Crystal  Space group  Theory  Result
Co3W  Pmmn, No. 59  r2SCAN  mean Bader basin volume (W) 13.7 Å³; mean Bader basin volume (Co) 10.9 Å³
SrSeO3 (strontium selenite)  P1, No. 1  r2SCAN  mean Bader basin volume (Sr) 17.4 Å³; mean Bader basin volume (Se) 18.9 Å³; mean Bader basin volume (O) 17.3 Å³
BaAg2Ga2  I4/mmm  r2SCAN  mean Bader basin volume (Ba) 26.4 Å³; mean Bader basin volume (Ag) 23.7 Å³; mean Bader basin volume (Ga) 21.7 Å³
Ca2MgCr2O8·2H2O  P-1, No. 2  r2SCAN+U  mean Bader basin volume (Ca) 12.0 Å³; mean Bader basin volume (Mg) 4.7 Å³; mean Bader basin volume (Cr) 7.6 Å³; mean Bader basin volume (O) 14.8 Å³; mean Bader basin volume (H) 1.3 Å³
BiIn5  R32, No. 155  r2SCAN  mean Bader basin volume (In) 26.8 Å³; mean Bader basin volume (Bi) 32.6 Å³
In2Mg4Sr3  C2/m, No. 12  r2SCAN  mean Bader basin volume (Sr) 22.8 Å³; mean Bader basin volume (Mg) 24.0 Å³; mean Bader basin volume (In) 56.8 Å³
Rb3YCl6  C2/c  r2SCAN+rVV10  mean Bader basin volume (Rb) 28.1 Å³; mean Bader basin volume (Y) 13.8 Å³; mean Bader basin volume (Cl) 34.7 Å³
CsHBr2  I4/mcm, No. 140  r2SCAN+rVV10  mean Bader basin volume (Cs) 39.2 Å³; mean Bader basin volume (H) 4.0 Å³; mean Bader basin volume (Br) 42.6 Å³
Ir2CsAs2  I4/mmm, No. 139  r2SCAN  mean Bader basin volume (Cs) 34.1 Å³; mean Bader basin volume (Ir) 20.6 Å³; mean Bader basin volume (As) 22.6 Å³
Mg5Sc4  I4/mmm, No. 139  r2SCAN  mean Bader basin volume (Sc) 20.0 Å³; mean Bader basin volume (Mg) 25.1 Å³
AlLa2Sb4  P-4m2, No. 115  r2SCAN+rVV10  mean Bader basin volume (La) 23.6 Å³; mean Bader basin volume (Al) 11.3 Å³; mean Bader basin volume (Sb) 36.7 Å³
Cu5Pt2  C2/c, No. 15  r2SCAN  mean Bader basin volume (Pt) 17.3 Å³; mean Bader basin volume (Cu) 10.9 Å³
AlPd3Ti  Cmcm, No. 63  r2SCAN  mean Bader basin volume (Ti) 9.4 Å³; mean Bader basin volume (Pd) 19.2 Å³; mean Bader basin volume (Al) 7.2 Å³
Nb2KCl11  P-1, No. 2  r2SCAN+rVV10  mean Bader basin volume (K) 21.0 Å³; mean Bader basin volume (Nb) 10.9 Å³; mean Bader basin volume (Cl) 29.8 Å³
Zr3Cu4Ga4  Immm  r2SCAN  mean Bader basin volume (Zr) 15.1 Å³; mean Bader basin volume (Cu) 14.5 Å³; mean Bader basin volume (Ga) 17.6 Å³
ZnAu2Y  Fm-3m, No. 225  r2SCAN  mean Bader basin volume (Y) 13.9 Å³; mean Bader basin volume (Au) 24.6 Å³; mean Bader basin volume (Zn) 15.0 Å³
MnBi2CaO6  R3, No. 146  r2SCAN+U  mean Bader basin volume (Ca) 10.9 Å³; mean Bader basin volume (Bi) 18.8 Å³; mean Bader basin volume (Mn) 6.9 Å³; mean Bader basin volume (O) 13.1 Å³
LaKRb2Cl6  P21/c, No. 14  r2SCAN+rVV10  mean Bader basin volume (Rb) 29.1 Å³; mean Bader basin volume (K) 20.8 Å³; mean Bader basin volume (La) 20.6 Å³; mean Bader basin volume (Cl) 38.2 Å³
Mo2Se3S  P-6m2, No. 187  r2SCAN+rVV10  mean Bader basin volume (Mo) 13.5 Å³; mean Bader basin volume (Se) 23.7 Å³; mean Bader basin volume (S) 21.9 Å³
Zn3IrCa3  C2/m, No. 12  r2SCAN  mean Bader basin volume (Ca) 15.8 Å³; mean Bader basin volume (Ir) 31.7 Å³; mean Bader basin volume (Zn) 28.3 Å³
AsOF  P21/c, No. 14  r2SCAN+rVV10  mean Bader basin volume (As) 16.2 Å³; mean Bader basin volume (O) 15.0 Å³; mean Bader basin volume (F) 16.2 Å³
Dy2PrCs3S6  C2/m, No. 12  r2SCAN+rVV10  mean Bader basin volume (Cs) 35.5 Å³; mean Bader basin volume (Pr) 19.9 Å³; mean Bader basin volume (Dy) 16.0 Å³; mean Bader basin volume (S) 32.5 Å³
Fe11YSi  C2/m, No. 12  r2SCAN  mean Bader basin volume (Y) 14.2 Å³; mean Bader basin volume (Fe) 12.9 Å³; mean Bader basin volume (Si) 14.8 Å³
Y5Au2Si2  Cmce  r2SCAN  mean Bader basin volume (Y) 16.7 Å³; mean Bader basin volume (Au) 36.6 Å³; mean Bader basin volume (Si) 30.4 Å³